First-principles data

Crystal; Space group; Method; Result
Ca3Ag2Ge4; C2/m; r²SCAN; "Ca 3d contribution to N(EF) in states per eV per Ca atom 0.40; Ag 4d contribution to N(EF) in states per eV per Ag atom 0.072; Ge 4s contribution to N(EF) in states per eV per Ge atom 0.039; Ge 4p contribution to N(EF) in states per eV per Ge atom 0.58"
Pt2Si3; P63/mmc; r²SCAN; "Pt 5d contribution to N(EF) in states per eV per Pt atom 0.17; Si 3p contribution to N(EF) in states per eV per Si atom 0.21"
CaY2Mg; P4/mmm; r²SCAN; "Ca 3d contribution to N(EF) in states per eV per Ca atom 0.45; Y 4d contribution to N(EF) in states per eV per Y atom 1.05"
Rb3Bi2As; C2/c; r2SCAN+rVV10; "Bi 6s contribution to N(EF) in states per eV per Bi atom 0.036; Bi 6p contribution to N(EF) in states per eV per Bi atom 0.67; As 4s contribution to N(EF) in states per eV per As atom 0.038; As 4p contribution to N(EF) in states per eV per As atom 0.51"
Sr2Ge; P63/mmc; r²SCAN; "Sr 4d contribution to N(EF) in states per eV per Sr atom 0.046; Ge 4s contribution to N(EF) in states per eV per Ge atom 0.002; Ge 4p contribution to N(EF) in states per eV per Ge atom 0.017"
Zr4TaAl3; I4/mcm; r²SCAN; "Zr 4d contribution to N(EF) in states per eV per Zr atom 0.75; Ta 5d contribution to N(EF) in states per eV per Ta atom 0.72; Al 3p contribution to N(EF) in states per eV per Al atom 0.23"
Cu4ZnAl3; Pmma; r²SCAN; "Cu 3d contribution to N(EF) in states per eV per Cu atom 0.054; Zn 3d contribution to N(EF) in states per eV per Zn atom 0.007; Al 3p contribution to N(EF) in states per eV per Al atom 0.23"
Ca5Au2Sn; I4/mcm; r²SCAN; "Ca 3d contribution to N(EF) in states per eV per Ca atom 0.38; Au 5d contribution to N(EF) in states per eV per Au atom 0.031; Sn 5s contribution to N(EF) in states per eV per Sn atom 0.024; Sn 5p contribution to N(EF) in states per eV per Sn atom 0.66"
NbRh5; Cmmm; r²SCAN; "Nb 4d contribution to N(EF) in states per eV per Nb atom 0.24; Rh 4d contribution to N(EF) in states per eV per Rh atom 0.76"
HfTiMo; Amm2; r²SCAN; "Hf 5d contribution to N(EF) in states per eV per Hf atom 1.21; Ti 3d contribution to N(EF) in states per eV per Ti atom 1.28; Mo 4d contribution to N(EF) in states per eV per Mo atom 0.56"
MgTiRhIn; P4mm; r²SCAN; "Ti 3d contribution to N(EF) in states per eV per Ti atom 0.48; Rh 4d contribution to N(EF) in states per eV per Rh atom 0.24; In 5s contribution to N(EF) in states per eV per In atom 0.016; In 5p contribution to N(EF) in states per eV per In atom 0.13"
LaNi12B6; Cmc21; r²SCAN; "La 5d contribution to N(EF) in states per eV per La atom 0.42; La 4f contribution to N(EF) in states per eV per La atom 0.049; Ni 3d contribution to N(EF) in states per eV per Ni atom 0.45; B 2p contribution to N(EF) in states per eV per B atom 0.24"
LaCuAsP; Imm2; r²SCAN; "La 5d contribution to N(EF) in states per eV per La atom 0.26; La 4f contribution to N(EF) in states per eV per La atom 0.066; Cu 3d contribution to N(EF) in states per eV per Cu atom 0.071; As 4s contribution to N(EF) in states per eV per As atom 0.009; As 4p contribution to N(EF) in states per eV per As atom 0.19; P 3p contribution to N(EF) in states per eV per P atom 0.15"
PdAg2Au4; Cmmm; r²SCAN; "Pd 4d contribution to N(EF) in states per eV per Pd atom 0.60; Ag 4d contribution to N(EF) in states per eV per Ag atom 0.035; Au 5d contribution to N(EF) in states per eV per Au atom 0.095"
Ni5Rh4Ir; C2/m; r²SCAN; "Ni 3d contribution to N(EF) in states per eV per Ni atom 0.94; Rh 4d contribution to N(EF) in states per eV per Rh atom 1.01; Ir 5d contribution to N(EF) in states per eV per Ir atom 1.02"
WNi2Rh; I-4m2; r²SCAN; "W 5d contribution to N(EF) in states per eV per W atom 0.73; Ni 3d contribution to N(EF) in states per eV per Ni atom 0.55; Rh 4d contribution to N(EF) in states per eV per Rh atom 0.43"
InTiTe2; P-3m1; r2SCAN+rVV10; "In 5s contribution to N(EF) in states per eV per In atom 0.039; In 5p contribution to N(EF) in states per eV per In atom 0.19; Ti 3d contribution to N(EF) in states per eV per Ti atom 1.03; Te 5s contribution to N(EF) in states per eV per Te atom 0.009; Te 5p contribution to N(EF) in states per eV per Te atom 0.10"
Sc4InC2S; P-6m2; r²SCAN; "Sc 3d contribution to N(EF) in states per eV per Sc atom 0.18; In 5s contribution to N(EF) in states per eV per In atom 0.066; In 5p contribution to N(EF) in states per eV per In atom 0.56; C 2p contribution to N(EF) in states per eV per C atom 0.010; S 3p contribution to N(EF) in states per eV per S atom 0.002"
K3MnCr2Se6; C2/m; r²SCAN; "Mn 3d contribution to N(EF) in states per eV per Mn atom 0.71; Cr 3d contribution to N(EF) in states per eV per Cr atom 0.11; Se 4p contribution to N(EF) in states per eV per Se atom 0.38"
La2Au5Zn5; Pmmm; r²SCAN; "La 5d contribution to N(EF) in states per eV per La atom 1.34; La 4f contribution to N(EF) in states per eV per La atom 0.13; Au 5d contribution to N(EF) in states per eV per Au atom 0.091; Zn 3d contribution to N(EF) in states per eV per Zn atom 0.008"
Ca2Ag2Si; C2/c; r²SCAN; "Ca 3d contribution to N(EF) in states per eV per Ca atom 0.27; Ag 4d contribution to N(EF) in states per eV per Ag atom 0.023; Si 3p contribution to N(EF) in states per eV per Si atom 0.19"
Y2RhIn8; P4/mmm; r²SCAN; "Y 4d contribution to N(EF) in states per eV per Y atom 0.46; Rh 4d contribution to N(EF) in states per eV per Rh atom 0.39; In 5s contribution to N(EF) in states per eV per In atom 0.084; In 5p contribution to N(EF) in states per eV per In atom 0.23"
MgFe4Sn6; I-42m; r²SCAN; "Fe 3d contribution to N(EF) in states per eV per Fe atom 0.64; Sn 5s contribution to N(EF) in states per eV per Sn atom 0.047; Sn 5p contribution to N(EF) in states per eV per Sn atom 0.25"
La2YRh4Ga3; P-4m2; r²SCAN; "La 5d contribution to N(EF) in states per eV per La atom 0.77; La 4f contribution to N(EF) in states per eV per La atom 0.077; Y 4d contribution to N(EF) in states per eV per Y atom 0.84; Rh 4d contribution to N(EF) in states per eV per Rh atom 0.38; Ga 4s contribution to N(EF) in states per eV per Ga atom 0.054; Ga 4p contribution to N(EF) in states per eV per Ga atom 0.49"
La2Pd4AlGe3; P-4m2; r²SCAN; "La 5d contribution to N(EF) in states per eV per La atom 0.85; La 4f contribution to N(EF) in states per eV per La atom 0.084; Pd 4d contribution to N(EF) in states per eV per Pd atom 0.31; Al 3p contribution to N(EF) in states per eV per Al atom 0.57; Ge 4s contribution to N(EF) in states per eV per Ge atom 0.026; Ge 4p contribution to N(EF) in states per eV per Ge atom 0.54"
Pt12ZnIn3; P4/mmm; r²SCAN; "Pt 5d contribution to N(EF) in states per eV per Pt atom 0.91; Zn 3d contribution to N(EF) in states per eV per Zn atom 0.014; In 5s contribution to N(EF) in states per eV per In atom 0.16; In 5p contribution to N(EF) in states per eV per In atom 0.11"
YMg2Pt2; I4/mmm; r²SCAN; "Y 4d contribution to N(EF) in states per eV per Y atom 0.71; Pt 5d contribution to N(EF) in states per eV per Pt atom 0.16"
TaMn2FeC; P4/mmm; r²SCAN; "Ta 5d contribution to N(EF) in states per eV per Ta atom 0.24; Mn 3d contribution to N(EF) in states per eV per Mn atom 0.53; Fe 3d contribution to N(EF) in states per eV per Fe atom 0.30; C 2p contribution to N(EF) in states per eV per C atom 0.017"
Nd3Pt2; R-3; r²SCAN; "Nd 5d contribution to N(EF) in states per eV per Nd atom 1.13; Pt 5d contribution to N(EF) in states per eV per Pt atom 0.14"
WMo2Ga8; C2/m; r²SCAN; "W 5d contribution to N(EF) in states per eV per W atom 0.16; Mo 4d contribution to N(EF) in states per eV per Mo atom 0.21; Ga 4s contribution to N(EF) in states per eV per Ga atom 0.001; Ga 4p contribution to N(EF) in states per eV per Ga atom 0.010"
6H-perovskite Ba3LaIr2O9; -; r²SCAN; "Ba 5d contribution to N(EF) in states per eV per Ba atom 0.046; La 5d contribution to N(EF) in states per eV per La atom 0.023; La 4f contribution to N(EF) in states per eV per La atom 0.026; Ir 5d contribution to N(EF) in states per eV per Ir atom 1.09; O 2p contribution to N(EF) in states per eV per O atom 0.22"
Ba21Al40; P31m; r²SCAN; "Ba 5d contribution to N(EF) in states per eV per Ba atom 0.44; Al 3p contribution to N(EF) in states per eV per Al atom 0.28"